With r²SCAN+rVV10 with HSE06 band edges, we obtain for a rock-salt KF (100)/tetragonal Ca₄Sb₂O (001) stack a valence-band offset (film minus the substrate) of -6.68 eV and a conduction-band offset (film minus the substrate) of 0.351 eV.
Calculations on the wolframite-type NiWO₄ (120)/monoclinic BiVO₄ (010) interface with r²SCAN+rVV10 yield an interface separation energy of 0.758 J/m^2, a smallest cross-interface atomic separation of 1.97 Å and an interface dipole of 0.333 eV.
Calculations on the TaN (101̄0) (P6̄m2)/trigonal Te (101̄0) interface, coincidence cell 2 with r²SCAN+rVV10 (remark: this method failed a lab check: work of separation) yield an interface separation energy of 0.464 J/m^2.
Calculations on the orthorhombic LaScO₃ (001)/cubic SrTiO₃ (110) interface, coincidence cell 2 with r²SCAN+rVV10 yield an interface separation energy of 2.86 J/m^2, a smallest cross-interface atomic separation of 1.95 Å and an interface dipole of 0.00687 eV.